Calculated properties

formula, space group, case, functional, remark, result
amorphous indium gallium zinc oxide with an atomic ratio of In:Ga:Zn = 10:1:1, -, "O atom (neighbours Zn at 2.05 Å (which has 4 O), In at 2.07 Å (5 O), In at 2.22 Å (6 O), In at 2.40 Å (6 O)), defect-free, quenched sample 6, 1 eV broadening, energy scale calibrated to ZnO's measured peak", r2SCAN with half a core hole, such values missed their lab check; a learned potential made the glass, onset of the O K-edge absorption (where the cross-section reaches 0.25 Mb) 531.36 eV; centroid of the O K-edge absorption (over 528 to 548 eV) 538.45 eV; peak energy of the O K-edge absorption (1st of 3 peaks) 533.7 eV; peak energy of the O K-edge absorption (2nd of 3 peaks) 537.4 eV; peak energy of the O K-edge absorption (3rd of 3 peaks) 547.2 eV
Ge4SeS3, P-1, "interstitial Ag, an ordered alloy", r2SCAN+rVV10 with HSE06 band edges, a lower state may be missing; less sure for a partly filled d or f shell, transition level above valence band (+1/-1) 1.11 eV; transition level below conduction band (+1/-1) 0.50 eV
a-GaZnO (Ga:Zn = 5:1), -, "O atom (neighbours Ga at 1.85 Å (which has 4 O), Ga at 1.87 Å (4 O), Ga at 2.03 Å (4 O); 2.97 Å from the defect) at an O vacancy (charge +2; the missing O was bonded to 3 Ga and 1 Zn; nearest metals Ga at 1.9 Å, Zn at 2.4 Å, Ga at 2.4 Å, Ga at 2.5 Å and Ga at 3.2 Å), 1 eV broadening, energy scale calibrated to ZnO's measured peak", LAK with a full core hole on r2SCAN geometries, not checked against measurements; a learned potential made the glass, peak cross-section of the O K-edge absorption (1st of 5 peaks) 1.06 Mb; peak cross-section of the O K-edge absorption (2nd of 5 peaks) 0.79 Mb; peak cross-section of the O K-edge absorption (3rd of 5 peaks) 0.53 Mb; peak cross-section of the O K-edge absorption (4th of 5 peaks) 0.58 Mb; peak cross-section of the O K-edge absorption (5th of 5 peaks) 0.56 Mb
the reactant complex of the gas-phase protolysis In(NH2)Cl2 + NH3 → In(NH2)2Cl + HCl, -, singlet, ωB97X-D3(BJ), -, entropy at 298 K and 1 bar relative to the separated reactants -137.3 J/(mol K); total Hirshfeld charge on the first reactant's atoms -0.28 e
amorphous SiO2 with 2.1 OSiMe3 and 2.1 OH per nm², -, "surface Si atom (bonded to O and 2 C, and to O of the adsorbate; 1.5 Å below the adsorbate-free surface's top heavy atom) beside reacted acetone (turned into C4H9O (with CH3 from the slab, on Si)), coverage 0.69 per nm²", r2SCAN ΔSCF on r2SCAN+rVV10 geometries, "its lab check passed, but had no case like this; one small patch, and a learned potential made the glass; the surface is metastable, as it has a lower form; other products may be lower", "core-level Si 2p3/2 binding energy (from the vacuum level of the adsorbate-free surface, calibrated to one measured line) 106.18 eV; core-level Si 2p3/2 binding-energy shift (relative to the substrate's own line) -2.20 eV; initial-state part of the Si 2p3/2 shift (relative to the substrate's own line) -1.96 eV; final-state (screening) part of the Si 2p3/2 shift (relative to the substrate's own line) -0.24 eV"
a-InGaO (In:Ga = 1:5), -, "O atom (bonded to 2 In and 1 Ga; 3.27 Å from the defect) at an O vacancy (charge +2; the missing O was bonded to 3 Ga; nearest metals Ga at 2.2 Å, Ga at 2.3 Å, Ga at 2.3 Å, Ga at 3.4 Å and In at 3.4 Å)", r2SCAN, "such values missed their lab check; a learned potential made the glass; the sign means little, as η is near 1", quadrupole coupling C_Q of ¹⁷O 5.37 MHz; field-gradient asymmetry η 0.94
wurtzite AlN, "P63mc, #186", "Mg–Zr defect pair (Mg_Al–Zr_Al), in its lowest form at each charge", r2SCAN, not checked against measurements, "relaxation volume (charge -1, Fermi level at the valence band top) 14.2 Å³; relaxation volume (charge -1, Fermi level at the conduction band bottom) 7.4 Å³; slope of the formation energy with tensile biaxial strain in the (001) plane (charge -1, Fermi level at the valence band top) -507 meV/%; slope of the formation energy with tensile strain under uniaxial stress along [100] (charge -1, Fermi level at the valence band top, minimum over orientations) -186 meV/%; slope of the formation energy with tensile strain under uniaxial stress along [100] (charge -1, Fermi level at the valence band top, maximum over orientations) -170 meV/%"
gas-phase reaction Hf(MeCp)2(CH3)2 + Si(OH)(CH3)(OSiH3)2 → Hf(OSi(CH3)(OSiH3)2)(MeCp)(CH3)2 + MeCpH, -, second reactant: a molecular model of a silanol beside a methyl; surface modeled: a low-k organosilicate; MeCpH: 1-methylcyclopentadiene, transition-state theory with Eckart tunneling on ωB97M-V//ωB97X-D3(BJ), "not checked against measurements; part of the path wasn't followed, so the barrier may be higher", "log10 of the reaction probability per collision (100 °C, high-pressure limit) -14.7; log10 of the reaction probability per collision (200 °C, high-pressure limit) -13.4; log10 of the reaction probability per collision (300 °C, high-pressure limit) -12.5; log10 of the reaction probability per collision (400 °C, high-pressure limit) -11.8"
neutral aqueous hydrolysis of In(OH)2(H2O)–SbH2 (a cluster mimicking InSb) at the In–Sb bond, -, "3 further explicit waters, in pure water, hydrolysis", ωB97M-V/SMD//B3LYP-D4, this method missed its lab check; includes the metal's uptake of water; the metal may hold too few waters, electronic energy of the first transition state relative to the separated reactants (2 In-O bonds form and In-Sb breaks) 50.7 kJ/mol; electronic energy of the intermediate relative to the separated reactants (with the bond broken and no new group other than water on the metal) 35.9 kJ/mol; electronic energy of the second transition state relative to the separated reactants (H transfer) 73.4 kJ/mol; electronic energy of the product complex relative to the separated reactants 7.3 kJ/mol
Zn diffusion along the coincidence interface of Cu(111) with Ta-terminated WC-type TaN(0001), -, "matched at 4:3 surface cells, rotated by 30°, TaN strained by -0.6% and -0.6%", PBEsol, the same calculation in r2SCAN missed its lab check; an idealized interface; may depend on the cell's width, migration barrier of the pair of substitutional Zn and a vacancy on Cu sites (along [-101]) 0.63 eV; migration barrier of the pair of substitutional Zn and a vacancy on Cu sites (along [1-21]) 0.63 eV
tetragonal P4mm KNbO3(001) slab between two Ru-terminated RuAl(001) contacts held at the same potential, -, "16 cation planes thick, ending in NbO2 below and KO above, CsCl-type RuAl strained to fit the film, abrupt single-domain model, polarized toward the top interface, planes counted from the interface that the polarization points away from", r2SCAN+rVV10, not checked against measurements; the electrode is strained by up to 5.8%, out-of-plane polar cation-anion offset in cation plane 7 0.11 Å; out-of-plane polar cation-anion offset in cation plane 8 0.06 Å; out-of-plane polar cation-anion offset in cation plane 9 0.11 Å; out-of-plane polar cation-anion offset in cation plane 10 0.06 Å; out-of-plane polar cation-anion offset in cation plane 11 0.11 Å; out-of-plane polar cation-anion offset in cation plane 12 0.06 Å
"Si nitride Si-N bond cleavage by HF2⁻ (Si(OH)3-NH2 cluster, aqueous phase)", -, "4 further explicit waters, etchant at 1 mol/L, associative path", ωB97M-V/C-PCM//B3LYP-D4, this method missed its lab check, "Gibbs energy of the reactant complex relative to the separated reactants (25 °C) 4.4 kJ/mol; Gibbs energy of the first transition state relative to the separated reactants (Si-F forms, 25 °C) 28.8 kJ/mol; Gibbs energy of the intermediate relative to the separated reactants (adduct, 25 °C) -29.9 kJ/mol; Gibbs energy of the second transition state relative to the separated reactants (Si-N breaks, 25 °C) -15.9 kJ/mol; Gibbs energy of the product complex relative to the separated reactants (25 °C) -33.3 kJ/mol"